| Compound | Space group | Case | Method | Remark | Result |
|---|---|---|---|---|---|
| hafnium tin oxide (HfSnO3) | No. 148 | electrons | HSE06+SOC | - | S (600 K, doping 1e+18 cm⁻³) -728 uV/K; S (600 K, doping 1e+19 cm⁻³) -530 uV/K; S (600 K, doping 1e+20 cm⁻³) -332 uV/K; S (600 K, doping 1e+21 cm⁻³) -134 uV/K |
| BaGe7P12 | R-3 | electrons | HSE06+SOC | - | S (600 K, doping 1e+18 cm⁻³) -709 uV/K; S (600 K, doping 1e+19 cm⁻³) -510 uV/K; S (600 K, doping 1e+20 cm⁻³) -312 uV/K; S (600 K, doping 1e+21 cm⁻³) -113 uV/K |
| barium titanium oxide (BaTiO3) | No. 38 | electrons | HSE06+SOC | - | S (600 K, doping 1e+18 cm⁻³) -655 uV/K; S (600 K, doping 1e+19 cm⁻³) -459 uV/K; S (600 K, doping 1e+20 cm⁻³) -278 uV/K; S (600 K, doping 1e+21 cm⁻³) -151 uV/K |
| pyrochlore Ca2Ta2O7 | - | holes | HSE06+SOC | - | S (600 K, doping 1e+18 cm⁻³) 782 uV/K; S (600 K, doping 1e+19 cm⁻³) 584 uV/K; S (600 K, doping 1e+20 cm⁻³) 386 uV/K; S (600 K, doping 1e+21 cm⁻³) 194 uV/K |
| RbCd(CO3)F | No. 188 | holes | HSE06+SOC | The holes are so heavy that they may hop rather than move in bands, which the calculation assumes | S (600 K, doping 1e+18 cm⁻³) 880 uV/K; S (600 K, doping 1e+19 cm⁻³) 682 uV/K; S (600 K, doping 1e+20 cm⁻³) 483 uV/K; S (600 K, doping 1e+21 cm⁻³) 283 uV/K |
| SrBiCuOSe2 | No. 11 | electrons | r2SCAN+SOC | The undoped crystal's own electrons and holes change the coefficient by 10 μV/K or more up to 10¹⁹ per cm³ at 900 K, and the second set's often at heavier doping and lower temperature too. Those values hang on the gap, and on giving electrons and holes the same relaxation time. r2SCAN usually makes a gap too narrow. HSE06 gives these bands a gap of 1.40 eV | S (600 K, doping 1e+18 cm⁻³) -596 uV/K; S (600 K, doping 1e+19 cm⁻³) -401 uV/K; S (600 K, doping 1e+20 cm⁻³) -203 uV/K; S (600 K, doping 1e+21 cm⁻³) -24 uV/K |
| MgCdTe2 | P-4m2 | electrons | r2SCAN+SOC | - | S (600 K, doping 1e+18 cm⁻³) -350 uV/K; S (600 K, doping 1e+19 cm⁻³) -168 uV/K; S (600 K, doping 1e+20 cm⁻³) -66 uV/K |
| barium copper sulfide (Ba2Cu2S3) | No. 12 | holes | HSE06+SOC | - | S (600 K, doping 1e+18 cm⁻³) 683 uV/K; S (600 K, doping 1e+19 cm⁻³) 485 uV/K; S (600 K, doping 1e+20 cm⁻³) 290 uV/K; S (600 K, doping 1e+21 cm⁻³) 126 uV/K |
| arsenopyrite-type RuSbS | - | electrons | HSE06+SOC | - | S (600 K, doping 1e+18 cm⁻³) -750 uV/K; S (600 K, doping 1e+19 cm⁻³) -552 uV/K; S (600 K, doping 1e+20 cm⁻³) -358 uV/K; S (600 K, doping 1e+21 cm⁻³) -189 uV/K |
| magnesium telluride (MgTe) | No. 160 | holes | r2SCAN+SOC | - | S (600 K, doping 1e+18 cm⁻³) 644 uV/K; S (600 K, doping 1e+19 cm⁻³) 446 uV/K; S (600 K, doping 1e+20 cm⁻³) 252 uV/K; S (600 K, doping 1e+21 cm⁻³) 88 uV/K |
| CaPb3 | Pm-3m | holes | r2SCAN+SOC | The undoped crystal's own electrons and holes change the coefficient by 10 μV/K or more up to 10²⁰ per cm³ at 300 K, up to 10²¹ at 600 K and up to 10²¹ at 900 K, and the second set's often at heavier doping and lower temperature too. Those values, of which some even have their sign reversed, hang on the overlap, and on giving electrons and holes the same relaxation time. r2SCAN can close a real gap. HSE06 gives these bands no gap | S (600 K, doping 1e+18 cm⁻³) -27 uV/K; S (600 K, doping 1e+19 cm⁻³) -27 uV/K; S (600 K, doping 1e+20 cm⁻³) -24 uV/K; S (600 K, doping 1e+21 cm⁻³) 14 uV/K |
| C9H9Br2CuN2 | No. 12 | electrons | HSE06+SOC | The electrons are so heavy that they may hop rather than move in bands, which the calculation assumes | S (600 K, doping 1e+18 cm⁻³) -757 uV/K; S (600 K, doping 1e+19 cm⁻³) -559 uV/K; S (600 K, doping 1e+20 cm⁻³) -360 uV/K; S (600 K, doping 1e+21 cm⁻³) -156 uV/K |
| Mg2TeO5 | No. 15 | electrons | r2SCAN+SOC | - | S (600 K, doping 1e+18 cm⁻³) -486 uV/K; S (600 K, doping 1e+19 cm⁻³) -291 uV/K; S (600 K, doping 1e+20 cm⁻³) -120 uV/K |
| BaAl2O(BO3)2 | No. 155 | electrons | r2SCAN+SOC | - | S (600 K, doping 1e+18 cm⁻³) -505 uV/K; S (600 K, doping 1e+19 cm⁻³) -309 uV/K; S (600 K, doping 1e+20 cm⁻³) -132 uV/K |
| CaSnSeS | No. 25 | holes | r2SCAN+SOC | The undoped crystal's own electrons and holes change the coefficient by 10 μV/K or more up to 10¹⁸ per cm³ at 300 K, up to 10¹⁹ at 600 K and up to 10¹⁹ at 900 K, and the second set's often at heavier doping and lower temperature too. Those values hang on the gap, and on giving electrons and holes the same relaxation time. r2SCAN usually makes a gap too narrow. HSE06 gives these bands a gap of 0.13 eV | S (600 K, doping 1e+18 cm⁻³) 65 uV/K; S (600 K, doping 1e+19 cm⁻³) 143 uV/K; S (600 K, doping 1e+20 cm⁻³) 81 uV/K |
| K2LiBO3 | No. 5 | electrons | HSE06+SOC | - | S (600 K, doping 1e+18 cm⁻³) -503 uV/K; S (600 K, doping 1e+19 cm⁻³) -307 uV/K; S (600 K, doping 1e+20 cm⁻³) -131 uV/K |
| cadmium zirconium fluoride (CdZrF6) | No. 225 | holes | r2SCAN+SOC | - | S (600 K, doping 1e+18 cm⁻³) 808 uV/K; S (600 K, doping 1e+19 cm⁻³) 610 uV/K; S (600 K, doping 1e+20 cm⁻³) 411 uV/K; S (600 K, doping 1e+21 cm⁻³) 212 uV/K |
| Ag4ZrSe4 | I-42m | holes | HSE06+SOC | - | S (600 K, doping 1e+18 cm⁻³) 692 uV/K; S (600 K, doping 1e+19 cm⁻³) 494 uV/K; S (600 K, doping 1e+20 cm⁻³) 300 uV/K; S (600 K, doping 1e+21 cm⁻³) 131 uV/K |
| thallium aluminum oxide (TlAlO2) | No. 227 | electrons | HSE06+SOC | - | S (600 K, doping 1e+18 cm⁻³) -492 uV/K; S (600 K, doping 1e+19 cm⁻³) -299 uV/K; S (600 K, doping 1e+20 cm⁻³) -148 uV/K; S (600 K, doping 1e+21 cm⁻³) -135 uV/K |
| Na2C2O4 | P21/c | electrons | r2SCAN+SOC | - | S (600 K, doping 1e+18 cm⁻³) -722 uV/K; S (600 K, doping 1e+19 cm⁻³) -524 uV/K; S (600 K, doping 1e+20 cm⁻³) -327 uV/K; S (600 K, doping 1e+21 cm⁻³) -143 uV/K |
| ordered Cd0.5Zn0.5S | No. 26 | holes | HSE06+SOC | - | S (600 K, doping 1e+18 cm⁻³) 637 uV/K; S (600 K, doping 1e+19 cm⁻³) 440 uV/K; S (600 K, doping 1e+20 cm⁻³) 257 uV/K; S (600 K, doping 1e+21 cm⁻³) 115 uV/K |
| Sr3Si2As4 | No. 15 | holes | HSE06+SOC | - | S (600 K, doping 1e+18 cm⁻³) 639 uV/K; S (600 K, doping 1e+19 cm⁻³) 443 uV/K; S (600 K, doping 1e+20 cm⁻³) 258 uV/K; S (600 K, doping 1e+21 cm⁻³) 96 uV/K |
| rhombohedral GeSb2Te4 | - | holes | HSE06+SOC | - | S (600 K, doping 1e+18 cm⁻³) 193 uV/K; S (600 K, doping 1e+19 cm⁻³) 281 uV/K; S (600 K, doping 1e+20 cm⁻³) 173 uV/K; S (600 K, doping 1e+21 cm⁻³) 58 uV/K |
| elpasolite Cs2NaErCl6 | - | holes | r2SCAN+SOC | - | S (600 K, doping 1e+18 cm⁻³) 795 uV/K; S (600 K, doping 1e+19 cm⁻³) 596 uV/K; S (600 K, doping 1e+20 cm⁻³) 398 uV/K; S (600 K, doping 1e+21 cm⁻³) 200 uV/K |